Computed values

NaGaTe2 [I4/mcm, no. 140] by r2SCAN => magnetization M 0.0 μB/atom
C5H4 [I-42m, no. 121] by HSE06 => computed min. direct gap 5.25 eV
Na2PtZrO5 [Pnma, no. 62] by r2SCAN => cell volume per atom 12 Å³ per atom
Re4OsC [Pmm2], compare: mixture by LDA => DFT-LDA atomic volume 12.69 Å³ per atom, energy of formation ΔEf (DFT-LDA) -0.073 eV atom⁻¹